1. PtAc2N3 (Immm, no. 71), (001) facet: r2SCAN+rVV10 surface energy 1.4 J/m²
2. VO2F·H2O (P1, no. 1): r2SCAN+rVV10 volume 9 Å³ per atom
3. Al8P6Te3 (P3m1): DFT (r2SCAN) volume 23 Å³ per atom
4. SnW9Ta2 (I4/mmm, no. 139): DFT (r2SCAN) net magnetic moment 0.0 μB per atom
5. Pt50Cs (I4/m, no. 87): DFT (r2SCAN) (remark: the magnetic order is undecided) net magnetic moment 0.2 μB per atom
6. NaFe4Pt2 (P42/mnm), (100) surface: DFT (r2SCAN) work function 3.2 eV
7. Al6ZnCd5Cu6S18 (Cm, no. 8), no spin: r2SCANh formation energy -0.9 eV per atom
8. Zr2Fe3Ni (Pmma), (112) surface: DFT (r2SCAN) surface energy 2.4 J/m²
9. Au2KRb4Br3 (P4/mmm, no. 123): hybrid DFT (HSE06) computed band gap 0.8 eV
10. MgNi4Th6N11 (Immm): r2SCAN+rVV10 (remark: the magnetic order is undecided) largest atomic moment 0.12 μB, magnetisation 0.01 T, size of the spin polarisation at Fermi level 1 %, lead of parallel spins over the best other order 1 meV per magnetic atom
11. Sn2GaIr (Cmce, no. 64): DFT (r2SCAN) density 9.96 g/cm³, energy above competing phases 85 meV/atom, cohesive energy 4.34 eV/atom, states at Fermi level 0.30 per eV per atom
12. YAl3C3 (R3m): hybrid DFT (HSE06) computed least direct gap 1.87 eV, computed band gap with spin-orbit coupling 0.98 eV